{"formula": "Ni3Si", "sg": "Pm-3m", "xc": "HSE06+D3", "atomic volume [A^3/atom]": 9.9}